DFT results

According to the learned potential PET-MAD, at its own relaxed structure and not DFT's, Ba2Si3Zn in P3m1 has a volume in a learned potential, at its own relaxed structure of 26.12 Å³ per atom, a formation energy in a learned potential, at its own relaxed structures of -0.455 eV per atom and an energy above rivals in a learned potential, at its own relaxed structures of 61 meV per atom.
According to the learned potential PET-MAD, at its own relaxed structure and not DFT's, LiPaPt2 in Fm-3m has a volume in a learned potential, at its own relaxed structure of 18.52 Å³ per atom, a formation energy in a learned potential, at its own relaxed structures of -0.937 eV per atom and an energy above rivals in a learned potential, at its own relaxed structures of 147 meV per atom.
At the the learned potential PET-MAD, at its own relaxed structure and not DFT's level, Lu2C2Te in C2/m shows a volume in a learned potential, at its own relaxed structure of 18.22 Å³ per atom, a formation energy in a learned potential, at its own relaxed structures of -0.845 eV per atom and an energy above rivals in a learned potential, at its own relaxed structures of 40 meV per atom.
According to the learned potential PET-OMATPES, at its own relaxed structure and not DFT's, Ag2HfMnS4 in Pm has a volume in a learned potential, at its own relaxed structure of 20.66 Å³ per atom, a formation energy in a learned potential, at its own relaxed structures of -0.988 eV per atom and an energy above rivals in a learned potential, at its own relaxed structures of 7 meV per atom.